Calculated properties

Task: estimate the HSE result for mercury lead tin telluride (HgPb2Sn2Te5) [Imm2].
Answer: heat of formation -0.3 eV/atom